First-principles data

- C11b Cr2Al (I4/mmm), Pb substituting for Al, 1 in 9: DFT-LDA (remark: doubtful: it includes the strain energy of another functional's geometry) substitution energy 2.44 eV
- hexagonal CrSi2, (0001) surface, 12.6 Å film: HSE (remark: doubtful) theoretical minimum direct band gap 0.644 eV; vs experiment: bulk CrSi2 (P6222): smallest direct gap 0.67 eV (optical absorption)
- Cu5ZnS4Te2 (P3m1): PBE+D4 average DOS within approximately ±0.4 eV of the Fermi level 0.410 states/eV per atom
- IrCo2Ni (P21/m): PET-OMat-S (machine-learned potential) heat of formation 0.03 eV/atom